Relaxed structures from a DFT study of P on In's site in In3AlAs4 (P-43m)

They can include metastable forms and reference structures, such as a clean host or a free molecule. Learned potentials proposed many of the starting structures, and made any amorphous part.

A periodic cell (Al6As24In17P), relaxed in r2SCAN+rVV10:
48
Lattice="-5.9727 -5.9727 5.9727 -5.9727 5.9727 5.9727 -5.9727 0 -11.9455" pbc="T T T"
As -7.337 1.496 -7.463
In -8.994 -2.9 -5.967
Al -5.945 0.024 -5.985
In -8.977 3.066 -6.001
As -7.353 -1.441 -4.554
As -10.523 1.44 -4.595
As -4.528 1.454 -4.539
As -13.374 4.512 -4.54
As -10.626 -4.407 -4.43
As -13.155 -1.578 -4.386
In -8.99 -0.044 -3.078
In -2.977 0.014 -2.992
In -11.942 2.96 -2.951
In -5.97 2.943 -2.945
P -11.178 -3.774 -2.194
As -10.625 -1.545 -1.545
As -4.553 -1.417 -1.454
As -16.495 -1.315 -1.42
As -13.467 1.43 -1.421
As -7.468 1.374 -1.446
As -10.508 4.539 -1.435
In -8.944 -2.937 0.006
Al -12.044 -0.037 -0.037
Al -5.974 0.017 -0.003
Al -0.087 0.054 0.029
In -8.961 2.981 -0.004
As -7.366 -1.417 1.449
As -10.528 1.373 1.359
As -4.543 1.511 1.387
As -7.405 4.535 1.434
As -13.369 -1.46 1.46
In -2.985 0.046 2.885
In -5.926 -2.994 2.996
In -14.948 0.012 2.956
In -8.973 -0.005 2.971
In -11.927 2.934 2.975
In -5.963 3.012 3.029
As -7.438 -4.49 4.546
As -10.527 -1.42 4.549
As -4.536 -1.337 4.521
As -13.395 1.434 4.539
As -7.428 1.437 4.532
In -8.987 2.991 5.949
In -8.875 -2.843 6.036
Al -11.963 0.006 5.964
Al -6.075 -0.03 6.01
As -10.511 1.417 7.386
In -8.879 -0.067 8.828

A periodic cell (Al6As24In17P, charge -1, atomic moments summing to 0.4 μB), relaxed in r2SCAN+rVV10 with forces of up to 0.24 eV/Å left:
48
Lattice="-5.9727 -5.9727 5.9727 -5.9727 5.9727 5.9727 -5.9727 0 -11.9455" pbc="T T T"
In -8.826 0.007 -8.934
As -7.225 1.417 -7.422
As -10.451 4.471 -7.449
In -8.846 2.922 -6.031
In -9.062 -3.054 -5.925
Al -6.03 -0.074 -5.923
As -13.263 -1.347 -4.6
As -10.475 1.452 -4.568
As -10.692 -4.526 -4.507
As -7.447 -1.513 -4.502
As -4.578 1.402 -4.525
P -11.97 -2.672 -2.951
In -14.881 -0.032 -3.004
In -8.99 -0.032 -2.986
In -2.975 0.002 -2.991
In -11.936 2.972 -2.99
In -5.98 2.99 -2.963
In -5.999 -3.014 -2.925
As -4.531 -1.434 -1.426
As -10.604 -1.347 -1.381
As -7.408 1.405 -1.424
As -13.401 1.451 -1.416
As -10.53 4.521 -1.4
In -9.037 -3.006 -0.031
Al -17.834 -0.057 -0.047
Al -5.95 -0.003 0.002
In -8.962 2.967 0.001
Al -12 0.047 0.065
As -7.421 -1.445 1.393
As -4.462 1.39 1.416
As -7.396 4.535 1.416
As -13.405 -1.426 1.464
As -10.526 1.446 1.466
In -15.049 0.018 2.942
In -5.919 2.965 2.918
In -5.947 -2.982 2.951
In -8.951 -0.014 2.979
As -7.346 -4.569 4.517
As -4.499 -1.423 4.499
As -13.435 1.385 4.546
As -7.374 1.451 4.488
As -10.481 -1.445 4.57
Al -5.907 0.051 5.895
In -8.858 -2.999 5.991
Al -11.95 -0.003 5.965
In -8.937 2.968 5.956
As -10.49 1.409 7.386
As -7.364 4.518 7.359

A periodic cell (Al6As24In17P, charge -1, net moment 1 μB), relaxed in HSE06:
48
Lattice="-5.9727 -5.9727 5.9727 -5.9727 5.9727 5.9727 -5.9727 0 -11.9455" pbc="T T T"
As -10.492 -1.346 -7.421
As -7.31 1.459 -7.438
In -9.042 -2.97 -5.952
Al -5.982 -0.01 -5.957
In -8.93 3.05 -6.008
As -10.504 1.442 -4.6
As -10.648 -4.547 -4.545
As -7.435 -1.446 -4.523
As -4.556 1.435 -4.529
As -13.107 -1.598 -4.384
In -5.991 -2.983 -2.954
In -9.046 -0.04 -2.995
In -2.983 0.014 -2.994
In -11.942 2.959 -2.98
In -5.987 2.973 -2.961
P -11.264 -3.653 -2.324
As -10.649 -1.424 -1.402
As -4.545 -1.411 -1.424
As -13.452 1.446 -1.429
As -7.449 1.394 -1.442
As -10.528 4.528 -1.421
In -9.012 -2.948 -0.012
Al -5.976 0.018 0.01
Al -12.012 0.056 0.032
In -8.965 2.978 0.002
As -7.395 -1.43 1.434
As -10.53 1.448 1.45
As -4.497 1.484 1.366
As -7.401 4.541 1.425
As -13.388 -1.412 1.473
In -2.942 0.041 2.905
In -5.928 -2.969 2.988
In -15.007 0.038 2.978
In -8.966 -0.004 2.982
In -5.942 2.979 2.967
As -7.418 -4.503 4.523
As -7.402 1.445 4.516
As -10.513 -1.434 4.554
As -13.419 1.439 4.554
Al -5.998 5.954 5.896
In -8.832 -2.845 6.036
Al -11.953 0.015 5.961
Al -6.061 -0.032 6.007
In -8.973 2.972 5.956
As -10.502 1.415 7.406
As -7.385 4.516 7.371
In -8.831 -0.08 8.817
As -10.478 -1.395 10.443

A periodic cell (Al6As24In17P, charge -2), relaxed in HSE06 with forces of up to 0.11 eV/Å left:
48
Lattice="-5.9727 -5.9727 5.9727 -5.9727 5.9727 5.9727 -5.9727 0 -11.9455" pbc="T T T"
In -8.857 0.061 -9.025
As -10.467 -1.347 -7.441
As -7.221 1.445 -7.437
In -8.856 3.036 -6.029
In -9.09 -3.021 -5.945
Al -6.02 -0.051 -5.908
As -10.672 -4.663 -4.637
As -10.471 1.453 -4.608
As -7.512 -1.463 -4.486
As -4.589 1.415 -4.507
As -13.062 -1.6 -4.395
In -14.759 -0.084 -3.125
In -2.978 0.017 -2.999
In -11.936 2.954 -2.996
In -6.006 2.995 -2.958
In -6.027 -2.942 -2.902
In -9.1 -0.037 -2.922
P -11.353 -3.495 -2.507
As -4.536 -1.395 -1.406
As -7.441 1.403 -1.429
As -13.435 1.46 -1.415
As -10.555 4.516 -1.391
As -10.691 -1.324 -1.281
In -9.109 -2.969 -0.051
Al -5.979 0.015 0.024
In -8.975 2.97 0.012
Al -12.011 0.12 0.126
As -4.458 1.458 1.342
As -7.421 -1.454 1.407
As -7.397 4.534 1.419
As -13.425 -1.373 1.524
As -10.54 1.51 1.529
In -5.918 2.944 2.92
In -5.917 -2.95 2.961
In -8.957 -0.01 2.976
In -15.093 0.092 3.025
As -7.384 -4.518 4.494
As -7.384 1.44 4.5
As -10.497 -1.438 4.56
As -13.437 1.438 4.583
Al -5.961 5.875 5.811
In -8.962 2.958 5.945
In -8.789 -2.851 6.02
Al -11.944 0.011 5.965
Al -6.029 -0.024 5.991
As -7.375 4.508 7.345
As -10.48 1.403 7.404
As -10.439 -1.464 10.387

A periodic cell (Al6As24In17P, net moment 2 μB), relaxed in HSE06 with forces of up to 0.18 eV/Å left:
48
Lattice="-5.9727 -5.9727 5.9727 -5.9727 5.9727 5.9727 -5.9727 0 -11.9455" pbc="T T T"
In -8.855 0.052 -8.986
As -7.211 1.493 -7.463
Al -11.884 0.044 -6.025
In -8.87 2.988 -6.006
In -9.039 -2.982 -5.941
Al -5.976 -0.032 -5.925
As -10.468 1.453 -4.566
As -10.695 -4.48 -4.484
As -13.195 -1.458 -4.53
As -7.436 -1.463 -4.516
As -4.571 1.436 -4.515
In -5.978 -2.996 -2.964
P -11.947 -2.938 -3.003
In -14.861 -0.056 -2.994
In -9.029 -0.059 -2.976
In -2.983 0.011 -2.986
In -11.942 2.979 -2.986
In -6.007 2.992 -2.95
As -16.448 -1.457 -1.447
As -10.699 -1.464 -1.449
As -4.538 -1.425 -1.428
As -7.445 1.387 -1.43
As -13.415 1.451 -1.406
As -10.531 4.524 -1.396
In -9.031 -2.992 -0.03
Al -5.969 -0.002 -0.002
In -8.954 2.971 0.012
Al -12.001 0.039 0.052
As -7.422 -1.446 1.396
As -4.513 1.427 1.421
As -7.404 4.544 1.43
As -13.425 -1.384 1.487
As -10.513 1.431 1.454
In -5.934 -2.979 2.949
In -8.956 -0.023 2.986
In -15.028 0.051 3.018
In -5.954 2.983 2.966
As -7.37 -4.536 4.517
As -4.489 -1.382 4.488
As -7.399 1.436 4.517
As -10.494 -1.444 4.576
As -13.4 1.428 4.556
Al -5.971 5.942 5.932
In -8.889 -2.993 6
Al -11.947 -0.004 5.978
In -8.962 2.972 5.958
As -10.47 1.388 7.402
As -7.386 4.52 7.372

A periodic cell (Al6As24In17P), relaxed in HSE06:
48
Lattice="-5.9727 -5.9727 5.9727 -5.9727 5.9727 5.9727 -5.9727 0 -11.9455" pbc="T T T"
In -8.922 0.027 -8.98
As -7.335 1.47 -7.449
In -8.983 -2.98 -5.955
Al -11.912 -0.01 -5.979
Al -5.957 0.016 -5.968
In -8.931 2.993 -5.995
As -7.402 -1.418 -4.553
As -10.584 -4.493 -4.491
As -13.299 -1.481 -4.515
As -10.499 1.437 -4.549
As -4.552 1.447 -4.517
As -13.368 4.539 -4.548
P -11.946 -2.985 -2.98
In -5.984 -2.99 -2.981
In -14.893 -0.034 -2.992
In -8.992 -0.033 -2.986
In -2.985 -0.003 -2.986
In -11.943 2.984 -2.986
In -5.99 2.996 -2.955
As -10.584 -1.472 -1.451
As -16.481 -1.414 -1.419
As -4.539 -1.436 -1.428
As -13.388 1.435 -1.424
As -7.432 1.413 -1.432
As -10.518 4.541 -1.425
In -8.991 -2.986 -0.005
Al -11.975 -0.009 0.009
Al -5.975 0 -0.006
In -8.969 2.973 0.009
As -7.411 -1.43 1.418
As -10.529 1.417 1.429
As -4.528 1.434 1.413
As -7.405 4.533 1.432
As -13.402 -1.425 1.454
In -5.949 -2.98 2.953
In -14.966 0.029 3.004
In -8.956 -0.003 2.986
In -5.952 2.986 2.984
As -7.389 -4.526 4.516
As -4.515 -1.425 4.516
As -7.38 1.415 4.544
As -10.504 -1.427 4.556
As -13.387 1.432 4.561
Al -5.984 -5.953 5.972
In -8.925 -2.985 5.974
Al -11.943 -0.001 5.983
In -8.944 2.974 5.959
As -10.479 1.413 7.401

A periodic cell (Al6As24In17P, charge +2), relaxed in DD-RSH-CAM:
48
Lattice="-5.9727 -5.9727 5.9727 -5.9727 5.9727 5.9727 -5.9727 0 -11.9455" pbc="T T T"
As -7.294 1.61 -7.562
As -10.571 4.604 -7.317
In -8.961 -2.913 -5.972
Al -5.886 0.075 -6.034
In -8.955 3.063 -5.973
Al -11.88 -0.044 -5.937
As -7.345 -1.371 -4.627
As -10.488 1.44 -4.561
As -4.545 1.462 -4.527
As -10.617 -4.368 -4.384
As -13.273 -1.576 -4.383
In -8.949 -0.034 -3.058
P -11.945 -2.97 -2.987
In -2.984 -0.001 -2.987
In -11.943 2.993 -2.987
In -14.939 -0.032 -2.913
In -5.992 2.985 -2.945
As -10.618 -1.577 -1.586
As -4.538 -1.443 -1.451
As -13.398 1.44 -1.41
As -7.441 1.38 -1.438
As -10.501 4.533 -1.43
In -8.945 -3.052 -0.03
Al -12.006 -0.043 -0.034
Al -5.983 -0.024 -0.021
In -8.943 2.969 0.009
Al -0.086 0.075 0.064
As -7.42 -1.447 1.389
As -10.496 1.349 1.367
As -4.61 1.443 1.448
As -13.4 -1.397 1.467
As -7.403 4.527 1.451
In -5.948 -2.989 2.943
In -2.979 0.044 2.912
In -11.898 2.982 2.901
In -8.955 -0.041 2.987
In -14.934 0.043 3.06
In -6.013 2.983 3.071
As -7.397 -4.51 4.527
As -4.513 -1.397 4.505
As -13.304 1.443 4.524
As -10.493 -1.446 4.584
As -7.413 1.348 4.608
In -8.969 -3.052 6.003
Al -11.931 -0.024 5.995
In -8.971 2.968 5.96
As -10.472 1.381 7.41
As -7.415 4.53 7.404

A periodic cell (Al6As24In17P, charge +1, net moment 1 μB), relaxed in DD-RSH-CAM:
48
Lattice="-5.9727 -5.9727 5.9727 -5.9727 5.9727 5.9727 -5.9727 0 -11.9455" pbc="T T T"
As -7.308 1.548 -7.522
As -10.479 -1.409 -7.432
As -10.538 4.566 -7.364
In -8.963 -2.958 -5.973
Al -5.911 0.048 -6.016
In -8.935 3.028 -5.988
Al -11.895 -0.04 -5.946
As -7.369 -1.393 -4.604
As -10.486 1.434 -4.561
As -10.586 -4.457 -4.462
As -4.535 1.447 -4.531
As -13.292 -1.537 -4.44
P -11.93 -2.984 -2.988
In -14.921 -0.031 -2.95
In -8.963 -0.035 -3.026
In -2.973 -0.005 -2.989
In -11.935 2.985 -2.992
In -5.98 2.977 -2.959
As -10.588 -1.515 -1.508
As -4.53 -1.438 -1.441
As -13.38 1.431 -1.422
As -7.427 1.391 -1.439
As -10.501 4.534 -1.435
In -8.957 -3.018 -0.022
Al -11.974 -0.025 -0.013
Al -5.974 -0.016 -0.016
In -8.947 2.971 0.001
As -7.409 -1.439 1.404
As -10.504 1.389 1.396
As -4.566 1.432 1.43
As -7.398 4.524 1.44
As -13.384 -1.416 1.453
In -2.959 0.029 2.931
In -11.918 2.992 2.938
In -5.945 -2.983 2.953
In -14.937 0.026 3.018
In -8.957 -0.025 2.985
In -5.985 2.965 3.028
As -7.388 -4.522 4.524
As -13.34 1.438 4.529
As -10.499 -1.442 4.567
As -7.401 1.368 4.584
Al -6.011 -5.938 5.994
In -8.947 -3.023 5.988
Al -11.937 -0.014 5.982
In -8.958 2.966 5.961
As -10.48 1.395 7.405
As -7.4 4.528 7.394

A periodic cell (Al6As24In17P, charge -1, net moment 1 μB), relaxed in DD-RSH-CAM:
48
Lattice="-5.9727 -5.9727 5.9727 -5.9727 5.9727 5.9727 -5.9727 0 -11.9455" pbc="T T T"
As -10.495 -1.337 -7.418
As -7.306 1.464 -7.442
In -9.046 -2.968 -5.951
Al -5.985 -0.007 -5.96
In -8.929 3.051 -6.011
As -10.507 1.44 -4.607
As -10.663 -4.539 -4.545
As -7.432 -1.444 -4.527
As -4.559 1.433 -4.534
As -13.082 -1.614 -4.368
In -5.991 -2.984 -2.954
In -9.05 -0.042 -2.998
In -2.983 0.014 -2.995
In -11.942 2.956 -2.979
In -5.987 2.972 -2.96
P -11.261 -3.652 -2.323
As -10.663 -1.424 -1.409
As -4.547 -1.407 -1.421
As -13.455 1.444 -1.426
As -7.449 1.388 -1.441
As -10.531 4.532 -1.419
In -9.016 -2.945 -0.017
Al -5.976 0.019 0.01
Al -12.015 0.056 0.03
In -8.965 2.978 0.001
As -7.393 -1.43 1.431
As -10.534 1.443 1.445
As -4.498 1.484 1.36
As -7.397 4.543 1.422
As -13.387 -1.408 1.473
In -2.941 0.044 2.904
In -5.926 -2.968 2.99
In -15.012 0.043 2.974
In -8.965 -0.005 2.982
In -5.94 2.978 2.97
As -7.417 -4.502 4.526
As -7.397 1.439 4.522
As -10.513 -1.434 4.559
As -13.418 1.436 4.557
Al -6 5.956 5.896
In -8.824 -2.84 6.044
Al -11.952 0.015 5.961
Al -6.065 -0.039 6.015
In -8.973 2.971 5.957
As -10.502 1.409 7.407
As -7.38 4.518 7.369
In -8.823 -0.088 8.813
As -10.479 -1.388 10.445

A periodic cell (Al6As24In17P, charge -2), relaxed in DD-RSH-CAM:
48
Lattice="-5.9727 -5.9727 5.9727 -5.9727 5.9727 5.9727 -5.9727 0 -11.9455" pbc="T T T"
In -8.854 0.065 -9.026
As -10.469 -1.338 -7.44
As -7.214 1.45 -7.44
In -8.853 3.038 -6.032
In -9.096 -3.018 -5.945
Al -6.024 -0.049 -5.91
As -10.687 -4.657 -4.638
As -10.473 1.452 -4.616
As -7.51 -1.461 -4.49
As -4.594 1.412 -4.51
As -13.038 -1.613 -4.381
In -14.751 -0.092 -3.128
In -2.977 0.017 -3
In -11.935 2.952 -2.997
In -6.007 2.995 -2.957
In -6.028 -2.942 -2.901
In -9.105 -0.039 -2.925
P -11.349 -3.491 -2.509
As -4.538 -1.391 -1.402
As -7.441 1.396 -1.429
As -13.438 1.459 -1.413
As -10.559 4.518 -1.388
As -10.706 -1.324 -1.287
In -9.114 -2.969 -0.056
Al -5.981 0.015 0.025
In -8.974 2.969 0.011
Al -12.017 0.121 0.125
As -4.458 1.457 1.336
As -7.422 -1.456 1.4
As -7.392 4.536 1.416
As -13.427 -1.367 1.526
As -10.544 1.506 1.525
In -5.918 2.942 2.921
In -5.915 -2.948 2.96
In -8.956 -0.011 2.976
In -15.098 0.099 3.025
As -7.383 -4.516 4.497
As -7.378 1.434 4.505
As -10.495 -1.439 4.566
As -13.433 1.434 4.587
Al -5.964 5.876 5.809
In -8.962 2.957 5.946
In -8.781 -2.847 6.029
Al -11.94 0.01 5.966
Al -6.031 -0.03 5.997
As -7.371 4.51 7.343
As -10.479 1.397 7.406
As -10.44 -1.459 10.388

A periodic cell (Al6As24In17P, net moment 2 μB), relaxed in DD-RSH-CAM with forces of up to 0.16 eV/Å left:
48
Lattice="-5.9727 -5.9727 5.9727 -5.9727 5.9727 5.9727 -5.9727 0 -11.9455" pbc="T T T"
In -8.855 0.052 -8.986
As -7.211 1.493 -7.463
Al -11.884 0.044 -6.025
In -8.87 2.988 -6.006
In -9.039 -2.982 -5.941
Al -5.976 -0.032 -5.925
As -10.468 1.453 -4.566
As -10.695 -4.48 -4.484
As -13.195 -1.458 -4.53
As -7.436 -1.463 -4.516
As -4.571 1.436 -4.515
In -5.978 -2.996 -2.964
P -11.947 -2.938 -3.003
In -14.861 -0.056 -2.994
In -9.029 -0.059 -2.976
In -2.983 0.011 -2.986
In -11.942 2.979 -2.986
In -6.007 2.992 -2.95
As -16.448 -1.457 -1.447
As -10.699 -1.464 -1.449
As -4.538 -1.425 -1.428
As -7.445 1.387 -1.43
As -13.415 1.451 -1.406
As -10.531 4.524 -1.396
In -9.031 -2.992 -0.03
Al -5.969 -0.002 -0.002
In -8.954 2.971 0.012
Al -12.001 0.039 0.052
As -7.422 -1.446 1.396
As -4.513 1.427 1.421
As -7.404 4.544 1.43
As -13.425 -1.384 1.487
As -10.513 1.431 1.454
In -5.934 -2.979 2.949
In -8.956 -0.023 2.986
In -15.028 0.051 3.018
In -5.954 2.983 2.966
As -7.37 -4.536 4.517
As -4.489 -1.382 4.488
As -7.399 1.436 4.517
As -10.494 -1.444 4.576
As -13.4 1.428 4.556
Al -5.971 5.942 5.932
In -8.889 -2.993 6
Al -11.947 -0.004 5.978
In -8.962 2.972 5.958
As -10.47 1.388 7.402
As -7.386 4.52 7.372

A periodic cell (Al6As24In17P), relaxed in DD-RSH-CAM:
48
Lattice="-5.9727 -5.9727 5.9727 -5.9727 5.9727 5.9727 -5.9727 0 -11.9455" pbc="T T T"
In -8.917 0.03 -8.982
As -7.324 1.475 -7.453
In -8.987 -2.979 -5.954
Al -11.912 -0.013 -5.977
Al -5.958 0.02 -5.97
In -8.927 2.994 -5.996
As -7.399 -1.414 -4.559
As -10.5 1.435 -4.554
As -13.363 4.541 -4.553
As -10.595 -4.488 -4.486
As -13.287 -1.486 -4.511
As -4.558 1.445 -4.518
P -11.947 -2.985 -2.979
In -5.984 -2.99 -2.983
In -14.89 -0.037 -2.992
In -8.995 -0.037 -2.987
In -2.985 -0.003 -2.986
In -11.943 2.982 -2.986
In -5.993 2.996 -2.952
As -10.596 -1.477 -1.456
As -16.484 -1.409 -1.413
As -4.542 -1.433 -1.425
As -13.387 1.432 -1.419
As -7.431 1.407 -1.428
As -10.522 4.543 -1.42
In -8.995 -2.986 -0.007
Al -11.976 -0.012 0.007
Al -5.974 0 -0.006
In -8.969 2.972 0.009
As -7.41 -1.428 1.412
As -10.533 1.411 1.424
As -4.531 1.432 1.41
As -7.403 4.536 1.429
As -13.4 -1.419 1.455
In -5.946 -2.98 2.95
In -14.971 0.032 3.005
In -8.956 -0.004 2.986
In -5.952 2.986 2.986
As -7.384 -4.528 4.517
As -4.517 -1.418 4.516
As -7.377 1.41 4.549
As -10.506 -1.424 4.561
As -13.384 1.43 4.564
Al -5.982 -5.949 5.974
In -8.921 -2.985 5.976
Al -11.944 -0.001 5.983
In -8.944 2.973 5.958
As -10.48 1.407 7.397
